DFT results

[r²SCAN+rVV10//PBE0-D3(BJ)] the gas-phase reaction cyclo[CH(CH2CH3)CH2CH2CH2CH2CH2] → cyclo[C(CHCH3)CH2CH2CH2CH2CH2] + H2 (remark: not checked against measurements): reaction enthalpy at 298 K = 116.8 kJ/mol
[PBE0-D3(BJ)] gas-phase reaction W(OMe)6 → WH(OMe)5 + HCHO (remark: not checked against measurements): reaction enthalpy at 298 K = 192.1 kJ/mol, reaction entropy at 298 K and 1 bar = 167 J/(mol K)
[PW6B95-D3(BJ)//ωB97X-D3(BJ)] the gas-phase ligand exchange TiF4 + SiH(CH3)3 → TiHF3 + SiF(CH3)3 (remark: not checked against measurements): reaction enthalpy at 298 K = 41.7 kJ/mol
[PBE0-D3(BJ)] the gas-phase reaction Ti(nBu)(NMe2)3 → TiH(NMe2)3 + C4H8, C4H8: 1-butene (remark: not checked against measurements): reaction enthalpy at 298 K = 124.5 kJ/mol, reaction entropy at 298 K and 1 bar = 173 J/(mol K)
[CCSD(T)//ωB97X-D3(BJ)] reaction NbBr5(g) + SiH4(g) → Nb(SiH3)Br4(g) + HBr(g) (remark: not checked against measurements): reaction enthalpy at 298 K = 86.5 kJ/mol
[PW6B95-D3(BJ)//ωB97X-D3(BJ)] the gas-phase ligand exchange SiHCl3 + TiCl4 → SiCl4 + TiHCl3 (remark: not checked against measurements): reaction enthalpy at 298 K = 86.9 kJ/mol
[PW6B95-D3(BJ)//ωB97X-D3(BJ)] the gas-phase oxidative addition Pt(PF3)3 + SiH4 → PtH(SiH3)(PF3)3 (remark: the same calculation in ωB97M-V missed its lab check on transition metals' reaction enthalpies): reaction enthalpy at 298 K = -30.2 kJ/mol
[ωB97M-V//PBE0-D3(BJ)] gas-phase reaction MoCpEt(CO)3 → MoCpH(CO)3 + C2H4 (remark: not checked against measurements): reaction enthalpy at 298 K = 46.7 kJ/mol, Gibbs energy of reaction at 298 K and 1 bar = -5 kJ/mol, Gibbs energy of reaction at 500 K and 1 bar = -40 kJ/mol, Gibbs energy of reaction at 700 K and 1 bar = -75 kJ/mol
[PBE0-D3(BJ)//ωB97X-D3(BJ)] reaction TiCl4(g) + SiH4(g) → Ti(SiH3)Cl3(g) + HCl(g) (remark: not checked against measurements): reaction enthalpy at 298 K = 150.9 kJ/mol
[optB88-vdW//PBE0-D3(BJ)] gas-phase reaction CH3CH2CH2CH3 → 2 C2H5: reaction enthalpy at 298 K = 347.7 kJ/mol
[PW6B95-D3(BJ)//ωB97X-D3(BJ)] the gas-phase abstraction Ir(MeCp)(chd) + NH2 → Ir(cyclo[C(CH2)CHCHCHCH])(chd) + NH3, chd: 1,3-cyclohexadiene (remark: the same calculation in ωB97M-V missed its lab check on transition metals' reaction enthalpies): reaction enthalpy at 298 K = -66.0 kJ/mol
[ωB97M-V//ωB97X-D3(BJ)] gas-phase SiH4 activation by Co(CH2CHCH2)(CO)2 through oxidative addition to yield CoH(CH2CHCH2)(SiH3)(CO)2 (remark: this method missed its lab check on transition metals' reaction enthalpies; the bond is only partly broken in the product): reaction enthalpy at 298 K = -29.8 kJ/mol, Gibbs energy of reaction at 100 °C and 1 bar = 25.3 kJ/mol, Gibbs energy of reaction at 200 °C and 1 bar = 40.2 kJ/mol, Gibbs energy of reaction at 300 °C and 1 bar = 55.0 kJ/mol, Gibbs energy of reaction at 400 °C and 1 bar = 69.6 kJ/mol